At the DFT (r2SCAN) level, Ti at the Σ7 (321)[-111] symmetric tilt grain boundary in fcc Cu (1.05 solute atoms per nm²) (remark: this method missed its lab check) shows a ΔE_seg of the lowest-energy segregation site vs. the most stable bulk Cu site (negative = favourable) of -0.58 eV.